Calculated properties

Calculations on the (010) facet of monoclinic AcPt₂Si₂ (C2/m) with r²SCAN yield a surface formation energy of 1.27 J/m2. Calculations on the (010) facet of orthorhombic K₂Zr₁₁NbTe₈ (Pmma) (alt. termination) with r²SCAN yield a surface formation energy of 0.29 J/m2. With r²SCAN, we obtain for the (11-20) surface of CsZr2Te3 (P-6m2) a surface formation energy of 0.34 J/m2. Calculations on the (100) facet of cubic AlAc₄Te₃ (Pm3̄m) with r2SCAN+rVV10 yield a surface formation energy of 0.61 J/m2. Calculations on the (201) surface of Ac3PtGe2 (Pnma) with r²SCAN yield a surface formation energy of 0.83 J/m2. With r²SCAN, we obtain for the (331) surface of Heusler Ni2TiGa (Fm-3m) (no spin) a surface formation energy of 2.08 J/m2. With r2SCAN+rVV10, we obtain for the (331) facet of Nowotny–Juza LiMgAs a surface formation energy of 0.84 J/m2. Calculations on the (001) facet of orthorhombic CaThSi₂ (Pmmn) with r2SCAN+rVV10 yield a surface formation energy of 0.68 J/m2. With r²SCAN, we obtain for the (010) facet of orthorhombic LaSi₂P₂N₇ (Pmn2₁) a surface formation energy of 1.77 J/m2. Calculations on the (111) facet of cubic WAl₁₂ (Im3̄) with r²SCAN yield a surface formation energy of 1.32 J/m2. Calculations on the (101̄1) facet of hexagonal BaPdAs (P6₃/mmc) with r2SCAN+rVV10 yield a surface formation energy of 0.98 J/m2. With r2SCAN+rVV10, we obtain for the (0001) facet of trigonal HgSnCl₆ (P312) a surface formation energy of 0.20 J/m2. With r²SCAN, we obtain for the (101) surface of Pt2Mo-type MoNi2 (Immm) (no spin) a surface formation energy of 2.47 J/m2. With r2SCAN+rVV10, we obtain for the (131) facet of orthorhombic KY₂CuS₄ (Cmcm) a surface formation energy of 0.76 J/m2. With r²SCAN, we obtain for the (221̄) facet of monoclinic Nb₃Ru₂CuSn₃ (Cc) (remark: may be polar) a surface formation energy of 1.94 J/m2. Calculations on the (101) facet of monoclinic Th(NH₂)N (P2₁) with r2SCAN+rVV10 (remark: perhaps lowered by a distortion) yield a surface formation energy of 0.63 J/m2. With r2SCAN+rVV10, we obtain for the (011) surface of TlNO2 (Amm2) (remark: may be polar) a surface formation energy of 0.36 J/m2. Calculations on the (10-11) surface of KNi12B6 (R-3m) (no spin) with r²SCAN yield a surface formation energy of 1.86 J/m2. With r²SCAN, we obtain for the (001) facet of monoclinic TaMo₇N₁₂ (Cm) a surface formation energy of 2.43 J/m2. Calculations on the (111) surface of MgPd3B (Pm-3m) with r²SCAN yield a surface formation energy of 1.39 J/m2. Calculations on the (001) surface of HfIrPt (Pnma) with r²SCAN yield a surface formation energy of 2.10 J/m2. With r²SCAN, we obtain for the (001) facet of tetragonal RaPd₂P₂ (P4/mmm) (alt. termination) a surface formation energy of 0.92 J/m2. Calculations on the (111) facet of orthorhombic TaWMo (Fmm2) with r2SCAN+rVV10 yield a surface formation energy of 3.75 J/m2. Calculations on the (331) facet of cubic Hf₂RePd (Fm3̄m) with r2SCAN+rVV10 yield a surface formation energy of 2.55 J/m2.